First-principles data

DFT-r2SCAN gives ScInTe$_{3}$ (space group #36) (remark: doubtful: it includes the strain energy of another functional's geometry) a heat of formation of -0.9 eV atom⁻¹.

WC predicts that Ti$_{2}$Se$_{3}$ (space group #148) (remark: doubtful: it includes the strain energy of another functional's geometry) has a heat of formation of -1.2 eV atom⁻¹.

DFT-r2SCAN predicts that LaRuSi2 (space group P21/m) has a heat of formation of -0.9 eV atom⁻¹.

rev-vdW-DF2 gives Zr$_{3}$S$_{5}$Te (space group #146) a heat of formation of -1.6 eV atom⁻¹.

DFT-r2SCAN gives Mg$_{3}$SnSTe$_{2}$Se (space group #8) a heat of formation of -1.0 eV atom⁻¹.

PET-OMat-S (machine-learned potential) predicts that TaSe$_{2}$H (space group #160) (remark: doubtful: it includes the strain energy of another functional's geometry) has a heat of formation of -0.7 eV atom⁻¹.

r2SCAN+D3(BJ) gives a sheet of MgAu2F8 (space group C2/m) (1 layer) a heat of formation of -1.8 eV atom⁻¹.

DFT (LDA) predicts that SbGaTe$_{3}$ (space group #11) (remark: doubtful: it includes the strain energy of another functional's geometry) has a heat of formation of -0.1 eV atom⁻¹.

DFT-r2SCAN gives CaPbSn$_{2}$TeS$_{3}$ (space group #12) a heat of formation of -0.8 eV atom⁻¹.

DFT-PBEsol gives Ca$_{2}$YLu$_{3}$O$_{8}$ (space group #8) a heat of formation of -3.4 eV atom⁻¹.

PET-MAD-S 1.6 (machine-learned potential) predicts that In$_{6}$NP$_{3}$As$_{2}$ (space group #8) has a heat of formation of -0.2 eV atom⁻¹.

rev-vdW-DF2 gives a sheet of Ta2BSe2 (space group R-3m) (1 layer) (remark: doubtful: it includes the strain energy of another functional's geometry) a heat of formation of -0.8 eV atom⁻¹.

DFT-r2SCAN gives Sc$_{6}$S$_{5}$ (space group #12) a heat of formation of -2.0 eV atom⁻¹.

BLYP gives ordered SrCuSc$_{0.75}$Al$_{0.25}$N (space group #107) (remark: doubtful: it includes the strain energy of another functional's geometry) a heat of formation of -0.7 eV atom⁻¹.

MS1 gives ordered In$_{0.8}$Ga$_{0.2}$Te (space group #71) (remark: doubtful: it includes the strain energy of another functional's geometry) a heat of formation of -0.3 eV atom⁻¹.

mBEEF gives ScAgTe2 (space group P-421m) (remark: doubtful: it includes the strain energy of another functional's geometry) a heat of formation of -0.9 eV atom⁻¹.